* cubic CuInSn in F4̄3m, cubic, (110)-oriented surface, 4.5 Å film: r²SCAN (remark: doubtful) electronic density of states near the Fermi level (within about 0.2 eV) 0.306 states/eV per atom
* γ-ZrH in P4₂/mmc, tetragonal, (101)-oriented surface, 5.4 Å film: PBEsol electronic density of states near the Fermi level (within about 0.2 eV) 1.023 states/eV per atom
* monoclinic Nb₂CoSi₂ in C2/m, monoclinic: PBEsol electronic density of states near the Fermi level (within about 0.2 eV) 0.547 states/eV per atom, GH 115.7 GPa, isotropic Young's modulus in the Voigt–Reuss–Hill (VRH) scheme 295.2 GPa, isotropic Poisson ratio (VRH) 0.275, polycrystalline longitudinal elastic wave velocity vl 7.212 km/s, aggregate shear-wave velocity VS 4.016 km/s
* orthorhombic Ti₂VSi₃ in Amm2, orthorhombic: r²SCAN electronic density of states near the Fermi level (within about 0.2 eV) 0.554 states/eV per atom
* ScTiIr in Pnma, (100) surface, 9.7 Å film: HSE06 electronic density of states near the Fermi level (within about 0.2 eV) 0.611 states/eV per atom
* L10 FeNi in P4/mmm, tetragonal, (110)-oriented surface, 3.5 Å film: PBEsol+SOC electronic density of states near the Fermi level (within about 0.2 eV) 0.998 states/eV per atom, highest spin moment of any atom 2.833 μB, magnitude of the largest atomic orbital magnetic moment 0.069 μB
* rhombohedral Ta₃W₃Mo in R3m, rhombohedral: HSE06 electronic density of states near the Fermi level (within about 0.2 eV) 0.552 states/eV per atom
* rhombohedral CaRuGa₂ in R3̄m, rhombohedral, (112̄0)-oriented surface, 8.4 Å film: PBEsol electronic density of states near the Fermi level (within about 0.2 eV) 0.625 states/eV per atom
* rhombohedral Pt₃Cu₂ in R3̄m, rhombohedral: r2SCAN+SOC electronic density of states near the Fermi level (within about 0.2 eV) 0.729 states/eV per atom
* tetragonal CaAlSi in I4₁md, tetragonal: LDA electronic density of states near the Fermi level (within about 0.2 eV) 0.358 states/eV per atom
* tetragonal Al₄Si in I4/m, tetragonal: r²SCAN electronic density of states near the Fermi level (within about 0.2 eV) 0.372 states/eV per atom
* tetragonal RuPtNi₂ in P4/mmm, tetragonal, (110)-oriented surface, 9.3 Å film: LDA electronic density of states near the Fermi level (within about 0.2 eV) 1.340 states/eV per atom
* tetragonal HfTiZnGa in I4̄m2, tetragonal, (100)-oriented surface, 4.1 Å film: r²SCAN electronic density of states near the Fermi level (within about 0.2 eV) 1.835 states/eV per atom
* cubic MnAl in Pm3̄m, cubic, (110)-oriented surface, 6.2 Å film: optB86b-vdW electronic density of states near the Fermi level (within about 0.2 eV) 0.792 states/eV per atom, spin polarization P close to the Fermi level -27.54 %, highest spin moment of any atom 3.239 μB
* rhombohedral Au₂Sn₃ in R3̄c, rhombohedral: HISS electronic density of states near the Fermi level (within about 0.2 eV) 0.350 states/eV per atom
* tetragonal Pd₆SnTe₂ in I4mm, tetragonal, (100)-oriented surface, 8.0 Å film: r²SCAN electronic density of states near the Fermi level (within about 0.2 eV) 0.563 states/eV per atom
* cubic NbIr₃ in Pm3̄m, cubic, (311)-oriented surface, 3.5 Å film: BLYP electronic density of states near the Fermi level (within about 0.2 eV) 1.429 states/eV per atom
* Hf3ZrCo2 in Pmc21, (110) surface, 7.6 Å film: HSE06 electronic density of states near the Fermi level (within about 0.2 eV) 0.555 states/eV per atom
* La2Sc3 in R-3m, (11-20) surface, 5.1 Å film: r²SCAN electronic density of states near the Fermi level (within about 0.2 eV) 1.679 states/eV per atom
* cubic Ca₂Rh in Fm3̄m, cubic, (111)-oriented surface, 7.9 Å film: PBEsol electronic density of states near the Fermi level (within about 0.2 eV) 0.795 states/eV per atom
* hexagonal Sc₃RhAl₃Sn₂ in P6̄2m, hexagonal: r²SCAN (remark: doubtful) electronic density of states near the Fermi level (within about 0.2 eV) 0.292 states/eV per atom
* tetragonal ordered Zr₂.₅Ti₀.₅Zn₂ in P4/mmm, tetragonal, (110)-oriented surface, 9.2 Å film: HSE12 electronic density of states near the Fermi level (within about 0.2 eV) 0.464 states/eV per atom
* cubic RuPtP in F4̄3m, cubic: r2SCAN+SOC electronic density of states near the Fermi level (within about 0.2 eV) 0.331 states/eV per atom, Fermi velocity averaged over the Fermi surface 8.641 10⁵ m/s
* Mg4YCu2 in R-3m, (10-11) surface, 8.1 Å film: OFR2 electronic density of states near the Fermi level (within about 0.2 eV) 0.602 states/eV per atom